Ba2SeF2 (Fddd); r2SCAN+rVV10; formation enthalpy: -3.41 eV per atom
Rh2CdGa (P4/mmm); DFT-r2SCAN; formation enthalpy: -0.51 eV per atom